Calculated properties

[PBEsol] GaAlS3(010) surface in Cc, t_film = 12.8 Å: E_vac − E_VBM = 6.44 eV
[HSE06@PBE] ordered Ga0.5Al0.5N(11-20) surface in P3m1, t_film = 9.4 Å: E_vac − E_VBM = 6.72 eV
[r2SCAN] ordered Sr0.5Ca0.5TiO3(100) surface in I-42m, t_film = 5.5 Å: E_vac − E_VBM = 5.80 eV
[PBE] AlIn5As6(010) surface in Cm, t_film = 12.7 Å: E_vac − E_VBM = 4.92 eV
[PBE] zinc-blende GaSb(110) surface in F-43m, t_film = 8.8 Å: E_vac − E_VBM = 4.55 eV; vs observed: ionisation energy 4.79 eV (single crystal, (110) face, 1x1 surface)
[HSE06@PBE] GeSi2N4(010) surface in P2_1/m, t_film = 5.9 Å: E_vac − E_VBM = 7.05 eV
[AM05] Ta2O5 in Pmmn, (010) surface, 6.5 Å film: E_vac − E_VBM = 5.42 eV
[PBE+D3(BJ)] beta-Si3N4 in P63/m, (0001) surface, 4.4 Å film: E_vac − E_VBM = 5.66 eV
[PBEsol] ordered Sn0.5Si0.5O2(001) surface in P-42_1m, t_film = 11.9 Å: E_vac − E_VBM = 5.21 eV
[SCAN] BiSb3Se3Te3 in Cm, sheet, 1 layer: E_vac − E_VBM = 5.29 eV
[PBE+D3(BJ)] monoclinic As2Se3, two-dimensional (2D) nanosheet, number of layers: 2: E_vac − E_VBM = 5.10 eV
[HSE06@PBE] HfZrO4 in Cmmm, (100) surface, 13.8 Å film: E_vac − E_VBM = 8.56 eV
[PBE] In2AlSb2As(010) surface in Imm2, t_film = 6.6 Å: E_vac − E_VBM = 4.60 eV
[PBE] ordered In0.6Ga0.4P0.6As0.4(100) surface in Imm2, t_film = 8.3 Å: E_vac − E_VBM = 5.01 eV
[rev-vdW-DF2] In4Te2SeS in Cm, sheet, 2 layers (remark: doubtful): E_vac − E_VBM = 5.20 eV
[r2SCAN+rVV10] ScInO3 in R-3, (0001) surface, 9.5 Å film: E_vac − E_VBM = 6.63 eV
[HSE06@PBE] BN in Fmm2, two-dimensional (2D) nanosheet, number of layers: 4: E_vac − E_VBM = 6.49 eV
[rev-vdW-DF2] GeBi2Te4 in R-3m, sheet, 1 layer: E_vac − E_VBM = 5.37 eV
[RPBE] rock-salt CsF(110) surface in Fm-3m, t_film = 12.6 Å: E_vac − E_VBM = 4.31 eV
[vdW-DF-C09] ScAlO3 in R3c, (11-20) surface, 5.1 Å film: E_vac − E_VBM = 6.52 eV
[PBEsol] Pb2SnS2Te in P3m1, (11-20) surface, 4.3 Å film: E_vac − E_VBM = 4.53 eV
[r2SCAN] AlAs, (110)-oriented slab, thickness ≈ 12 Å, Sb substituted for the outermost As: E_vac − E_VBM = 5.00 eV
[PBEsol+D3] Al2Ga2Te2SeS, sheet (remark: doubtful): E_vac − E_VBM = 5.69 eV
[r2SCAN] HfS2(110) surface in I-42d, t_film = 7.8 Å (remark: doubtful: the cells may differ in a second way, such as a distortion that only some of them made, so their differences needn't come from the stated change): E_vac − E_VBM = 6.94 eV